First-principles data

DFT-PBEsol run on TaSiP [P4/nmm], on the lattice of TaSiAs finished: ρλ along the c-axis = 31.13 10⁻¹⁶ Ω m²
DFT-r2SCAN run on VRhGe [F-43m], on the lattice of VCoGe finished: average nearest-neighbor distance = 2.368 Å, average distance from the Rh site to its 8 nearest neighbors = 2.368 Å
PET-OMat-S (machine-learned potential) run on SrAsH [R3m, no. 160] finished: modulus of rigidity (Hill average) = 18.83 GPa, E_Hill = 47.44 GPa, C11 = 58.82 GPa, C12 = 23.51 GPa, C13 = 21.13 GPa, C33 = 48.54 GPa
DFT-HSE06 run on Cu2CdSiSeTe3 [Cm] finished: calculated lowest direct band-gap energy E_dir = 1.265 eV, hole effective mass mh* harmonically averaged over directions = 0.248 mₑ
EV93 run on SnGeSi4 [Cm] finished: hole effective mass mh* harmonically averaged over directions = 0.183 mₑ
DFT-r2SCAN run on Y3Ru2Cu [P4/mmm, no. 123] (remark: doubtful) finished: ωp (basal plane) = 4.200 eV
DFT-HSE06 run on In3GaSbAs3 [Amm2, no. 38] finished: calculated lowest direct band-gap energy E_dir = 0.375 eV
DFT-r2SCAN run on Cu2GaBiO6 [R3] (remark: without LO-TO splitting) finished: ω_max(Γ) = 525 1/cm
DFT-PBEsol run on MoIr2Si2 [P-3m1, no. 164] finished: volume = 15 Å3/atom
DFT-r2SCAN run on Ni2AgCuIn2 [P3m1], -3% biaxial strain in the (11-20) plane finished: volume = 15 Å3/atom
PET-OMAD-S (machine-learned potential) run on ordered W0.75Mo1.25Ta [Imm2, no. 44] finished: volume = 16 Å3/atom
DFT-r2SCAN run on W2IrPt [P4/mmm, no. 123] finished: min. optical phonon freq. at Γ (imag. as negative) = 89.35 1/cm, e-ph resistivity at 300 K (I ∥ ab) = 10.33 micro-ohm cm, c-axis electron-phonon resistivity at 300 K = 20.58 micro-ohm cm, EPC constant λ = 0.426, electronic MFP λe (T = 300 K) = 10.71 nm
WC run on BaSrMo2O8 [I-4m2] finished: formation energy per atom = -2.6 eV atom⁻¹
DFT-r2SCAN run on Al5P2As2Sb [R3m, no. 160] finished: formation energy per atom = -0.6 eV atom⁻¹
PET-OMat-S (machine-learned potential) run on YZrSnC [P-3m1] finished: min. optical phonon freq. at Γ (imag. as negative) = 53.22 1/cm
r²SCAN+rVV10 run on CrMoNi10 [I4/mmm, no. 139] (remark: doubtful) finished: magnetic moment per atom = 0.6 Bohr magnetons per atom